DFT results

| Formula | Symmetry | Theory | Magnetic anisotropy constant [MJ/m³] | Magnetic anisotropy energy [meV per magnetic atom] | Magnetic anisotropy field [T] | Magnetic hardness parameter | Bound on the energy product [kJ/m³] | Spin magnetisation [T] |
|---|---|---|---|---|---|---|---|---|
| LaCrSi3 | P63/mmc | r2SCAN+SOC | 0.21 | 0.12 | 2.3 | 2.21 | 11 | 0.23 |